[rVV10] HgPH3 (P21/m, No. 11), 2D sheet, number of layers: 1: ionization energy = 5.75 eV
[LDA] (11-20) CaBe2P2 surface (P-3m1, No. 164), 9.3 Å thick film: ionization energy = 4.25 eV
[LAK] Pb3SSe2 (P-3m1), (11-20) surface, 8.5 Å film: ionization energy = 4.75 eV
[PBEsol+D3] CdAt2 (R-3m, No. 166), 2D sheet, 2-layer-thick film: ionization energy = 5.70 eV
[r2SCAN+rVV10] (100) ordered PbS0.5Se0.5 surface (Fmmm, No. 69), 10.6 Å thick film: ionization energy = 4.52 eV
[r2SCAN] AuAlS2 (R-3m), (11-20) surface, 12.3 Å film: ionization energy = 6.15 eV
[TASK] Ga3SeS2, 2D sheet (remark: doubtful): ionization energy = 6.17 eV
[PBEsol] (11-20) LiGeBiTe3 surface (P3m1, No. 156), 4.3 Å thick film: ionization energy = 4.67 eV
[HSE12] Hg2SeTe (Pmn21), (100) surface, 9.0 Å film: ionization energy = 5.74 eV
[HSE06] (100) Ca2Zr3O8 surface (C2/m, No. 12), 5.2 Å thick film: ionization energy = 5.20 eV
[HSE06] FrK2NbO4 (I-42m), (100) surface, 16.2 Å film: ionization energy = 6.24 eV
[r2SCAN] (0001) alpha-quartz SiO2 surface, 5.5 Å thick film: ionization energy = 8.60 eV; vs experimental value: SiO2 (amorphous): ionisation energy 9.4 eV
[HSEsol] CsSrBr3 (R3c), (11-20) surface, 8.4 Å film: ionization energy = 7.33 eV
[SOGGA] (010) Al5PAsSb3 surface (Imm2, No. 44), 4.2 Å thick film: ionization energy = 4.89 eV
[PBEsol] (010) CaAs2 surface (Pnma, No. 62), 3.8 Å thick film: ionization energy = 4.30 eV
[PBEsol] CuC4N2H4Cl2, sheet: ionization energy = 5.30 eV
[HSE06] Ag2TeI4 (I4/m), (100) surface, 12.0 Å film: ionization energy = 6.75 eV
[r2SCAN+D3(BJ)] (100) NaLiZnO2 surface (C2/m, No. 12), 10.5 Å thick film: ionization energy = 4.10 eV
[PBEsol] K2Hg2AsSb (P3m1), (11-20) surface, 9.3 Å film: ionization energy = 3.94 eV
[r2SCAN] (11-20) KGdS2 surface (R-3m, No. 166), 8.1 Å thick film: ionization energy = 4.75 eV
[TASK] (110) Ba2PN3 surface (Cmcm, No. 63), 5.5 Å thick film: ionization energy = 2.03 eV
[r2SCAN] (110) CdSn4Se5 surface (I4/m, No. 87), 13.2 Å thick film: ionization energy = 4.35 eV
[HISS] (010) CsRbAuP surface (Ama2, No. 40), 19.0 Å thick film: ionization energy = 1.92 eV
[r2SCAN] Cu2SiTe3 (Cc), (010) surface, 12.5 Å film: ionization energy = 5.03 eV
[HSE06] Ni4ZnO5, slab model of the (001) surface, around 7 Å thick, {110} surface in the parent cubic setting, substitutional Fe on the outermost Ni sites: ionization energy = 4.99 eV
[MS-B86bl] Sr2CdO3 (P-3m1), (11-20) surface, 10.6 Å film: ionization energy = 3.49 eV
[r2SCAN] KHI2 (I4/mcm), (100) surface, 11.8 Å film: ionization energy = 6.40 eV
[vdW-DF-C09] (11-20) MgLa2HfO6 surface (R-3, No. 148), 5.7 Å thick film: ionization energy = 5.42 eV
[mBEEF] (110) YTaN2O surface (Pmc21, No. 26), 9.0 Å thick film: ionization energy = 4.71 eV
[HSE06+D3(BJ)] SnZnSe2 (P63mc, No. 186), 2D sheet, number of layers: 1 (remark: doubtful): ionization energy = 6.84 eV
[rVV10] In4S2Se3Te (Pm, No. 6), 2D sheet, number of layers: 1 (remark: doubtful): ionization energy = 5.87 eV
[HSE06] ZrBrCl, Se substituting for Cl in a sheet, 12.5% Se (remark: doubtful: the step to a band edge, which was taken from another method's bands, may not hold here): ionization energy = 4.80 eV